First-principles data

1. OH-terminated amorphous SiO2 (4.1 OH nm⁻²), tricarbonyl(trimethylenemethane)ruthenium adsorbed on a full inhibitor layer of trimethoxy(phenyl)silane (bound by SiPh(OMe)3 + H* → SiC8H11O2* + CH4O; 2.1 per nm²), less one molecule per cell,, at a gas pressure of 10 Pa, in a 1.45 nm² simulation cell: transition-state theory on HSE06-D3(BJ)//r²SCAN+rVV10 (remark: not checked against measurements; one patch of a glass that a learned potential made; the reference layer relaxed to a lower form; the slab has a lower form; with estimated vibrations) base-10 logarithm of the equilibrium fractional coverage of the intact adsorbate at 250 °C, without reactions -6.4